DFT results

| compound | symmetry | case | method | result | experimental value |
|---|---|---|---|---|---|
| wolframite-type scandium orthotantalate | P2/c | - | r²SCAN with independent particles and HSE06's gap, at 589 nm | n at 589 nm 2.12 | - |
| ordered Zr0.5Ti0.5O2 | I41/amd | - | r²SCAN with independent particles and HSE06's gap, at 589 nm | n at 589 nm 2.15 | Zr0.5Ti0.5O2 (Pbcn): refractive index 2.2 (film, at 500 nm) |
| RbHf2AsS3 | Cm | gap: HSE06, wavelength: 589, thickness: 500 | r²SCAN+rVV10 with independent particles and HSE06's gap, at 589 nm | n at 589 nm 4.00; double refraction for 589 nm light 1.760 | - |
| scandium oxysulphide | P63/mmc | gap: HSE06, wavelength: 589, thickness: 500 | r²SCAN with independent particles and HSE06's gap, at 589 nm | n at 589 nm 2.45; double refraction for 589 nm light 0.035 | - |
| thorutite (thorium titanate) | - | - | r²SCAN with independent particles and HSE06's gap, at 589 nm | n at 589 nm 2.20 | - |
| Ba2SrUO6 | R-3 | gap: HSE06, wavelength: 589, thickness: 500 | PBEsol with independent particles and HSE06's gap, at 589 nm | n at 589 nm 2.05; double refraction for 589 nm light 0.026 | - |
| Li2Ba3CuAs3 | P-6m2 | gap: HSE06, wavelength: 589, thickness: 500 | PBE with independent particles and HSE06's gap, at 589 nm | n at 589 nm 4.12; double refraction for 589 nm light 0.274 | - |
| AlSF | P-6m2 | gap: HSE06, wavelength: 589, thickness: 500 | PBE with independent particles and HSE06's gap, at 589 nm | n at 589 nm 1.94; double refraction for 589 nm light 0.299 | - |
| VBO4 | I41/amd | - | r²SCAN with independent particles and HSE06's gap, at 589 nm | n at 589 nm 3.16 | - |
| In2TeCl6 | Fm-3m | gap: HSE06, wavelength: 589, thickness: 500 | r²SCAN+rVV10 with independent particles and HSE06's gap, at 589 nm | n at 589 nm 2.42; double refraction for 589 nm light 0.000 | - |
| dipotassium ditelluride | P63/mmc | gap: HSE06, wavelength: 589, thickness: 500 | PBE with independent particles and HSE06's gap, at 589 nm | n at 589 nm 2.49; double refraction for 589 nm light 1.277 | - |
| Mg2ZrS4 | Cmmm | gap: own, wavelength: 589, thickness: 500 | r²SCAN with independent particles and LDA's gap, at 589 nm | n at 589 nm 2.80; double refraction for 589 nm light 0.644 | - |
| BiAuO2 | P21/m | gap: HSE06, wavelength: 589, thickness: 500 | r²SCAN with independent particles and HSE06's gap, at 589 nm | n at 589 nm 2.78; double refraction for 589 nm light 0.352 | - |
| AgLaOTe | P4/nmm | gap: HSE06, wavelength: 589, thickness: 500 | PBE with independent particles and HSE06's gap, at 589 nm | n at 589 nm 3.09; double refraction for 589 nm light 0.020 | - |